Simulation summary

Nb3VZn2C2 [P3m1] / SevenNet-0 (machine-learned potential) / formation enthalpy: -0.41 eV atom⁻¹
VNi2Ag [P4/mmm] / DFT-LDA (remark: doubtful: it includes the strain energy of another functional's geometry) / formation enthalpy: 0.01 eV atom⁻¹
Ti$_3$Zn$_2$Sn intermetallic [P4/mmm, tetragonal] / r²SCAN+SOC / formation enthalpy: -0.20 eV atom⁻¹
AgInCl4 [I-4] / r²SCAN+D3(BJ) (remark: doubtful: it includes the strain energy of another functional's geometry) / formation enthalpy: -1.09 eV atom⁻¹
Pb4SnSTe4 [R3m] / r²SCAN / formation enthalpy: -0.48 eV atom⁻¹
barium strontium calcium arsenide Ba$_2$SrCa$_3$As$_6$ [R32, rhombohedral] / optB88-vdW / formation enthalpy: -1.17 eV atom⁻¹
zinc mercury selenide ZnHgSe$_2$ [P3m1, trigonal] / GGA-PBEsol / formation enthalpy: -0.40 eV atom⁻¹
Ir5Ru3 [P4/mmm] / r²SCAN+rVV10 / formation enthalpy: -0.04 eV atom⁻¹